DFT results

YTi2NbO8 in No. 82 | DFT (LDA) (remark: doubtful) | electron band mass: 1.56 m_0
Hf3SiO8 in No. 12 | DFT-PBEsol | electron band mass: 0.69 m_0
Mg3H4O5 in No. 164, +1% uniaxial deformation along [1-100] | rev-vdW-DF2 | electron band mass: 0.43 m_0
chalcopyrite ZnSiAs2 | DFT (LDA) | electron band mass: 0.06 m_0